## LiTaO2 (R3m, rhombohedral), temperature: 300
DFT-r2SCAN results
relative weight of four-phonon processes in the scattering of heat-conducting phonons at 300 K (r2SCAN Boltzmann transport): 14 %
phonon mean free path at 50% cumulative lattice thermal conductivity at 300 K (BTE, r2SCAN): 47.4 nm

## La2GeBr2 (R-3m), temperature: 300
r²SCAN+D4 results
relative weight of four-phonon processes in the scattering of heat-conducting phonons at 300 K (r2SCAN Boltzmann transport): 11 %
phonon mean free path at 50% cumulative lattice thermal conductivity at 300 K (BTE, r2SCAN): 34.1 nm

## LaThN2Br (P3m1, trigonal), temperature: 300
DFT-r2SCAN results
relative weight of four-phonon processes in the scattering of heat-conducting phonons at 300 K (r2SCAN Boltzmann transport): 12 %
phonon mean free path at 50% cumulative lattice thermal conductivity at 300 K (BTE, r2SCAN): 41.9 nm

## La3O2NSe (R3m, rhombohedral), temperature: 300
DFT-r2SCAN results
relative weight of four-phonon processes in the scattering of heat-conducting phonons at 300 K (r2SCAN Boltzmann transport): 7 %
phonon mean free path at 50% cumulative lattice thermal conductivity at 300 K (BTE, r2SCAN): 31.0 nm